- Sr2Cu4AgSb3 (P-4m2): r2SCAN number of electrons in occupied 5p states per Sb atom 4.4, centroid of the occupied Sb 5p PDOS (E_F = 0) -3.18 eV
- monoclinic PdAu4 (C2/m): r2SCAN number of electrons in occupied 4d states per Pd atom 9.5, centroid of the occupied Pd 4d PDOS (E_F = 0) -2.15 eV, number of electrons in occupied 5d states per Au atom 9.7, centroid of the occupied Au 5d PDOS (E_F = 0) -4.17 eV